Calculations on the O atom (of those within 4 Å) whose 1s level changes most at an O vacancy (charge +2) in a-InGaZnO4 at a low density of 4.75 g/cm³ with LAK with a full core hole on r2SCAN geometries (remark: such values missed their lab check; a learned potential made the glass; some sites aren't minima in HSE06; some sites include a lasting rearrangement of the glass) yield a 1σ(E_centroid) for O K-edge XAS over 36 sites of 0.25 eV, an O K-edge XAS centroid (528–548 eV, 1 eV broadening, calibrated to the measured ZnO peak), averaged over the 3 sites bonded to 2 Ga and 1 Zn of 538.44 eV, an O K-edge XAS centroid (528–548 eV, 1 eV broadening, calibrated to the measured ZnO peak), averaged over the 5 sites bonded to 2 In and 1 Ga of 538.29 eV, an O K-edge XAS centroid (528–548 eV, 1 eV broadening, calibrated to the measured ZnO peak), averaged over the 3 sites bonded to 3 In and 1 Zn of 538.06 eV, an O K-edge XAS centroid (528–548 eV, 1 eV broadening, calibrated to the measured ZnO peak), averaged over the 6 sites bonded to 1 In and 2 Ga of 538.51 eV and an E_centroid (O K-edge XAS, 528–548 eV, 1 eV broadening, calibrated to expt. ZnO peak, avg. of the 5 sites bonded to 1 In + 1 Ga + 1 Zn) of 538.47 eV.